PuSi2 in P6/mmm by PBEsol (remark: not the ground state) → E_f -0.63 eV per atom
Au3NO3Se in R3c by PBEsol+D3(BJ) (remark: doubtful: it includes the strain energy of another functional's geometry) → E_f 0.21 eV per atom
TiMoTaC3 in P3m1, -1% strain applied along the [0001] axis by MACE-MPA-0 (machine-learned potential) → average volume per atom 10.6 Å3/atom
K2PbCd2Te4 in C2/m, -2% strain applied along the [100] axis by LDA → calculated band gap 1.03 eV
ThCu2Sb2 in P-3m1, (0001) biaxial strain, ε∥ = +2.25%, ε⊥ = 0 by HSE06 → calculated band gap 0.00 eV
Zr4WMn5 in P4/mmm by PBEsol → calculated band gap 0.00 eV
V11Ni in Immm by r²SCAN → Debye temperature from elastic constants 382.3 K
Pd9AgBi2 in P4/mmm, at 2 GPa by r2SCAN-L → density of states within about 0.4 eV of the Fermi energy 0.630 states/eV per atom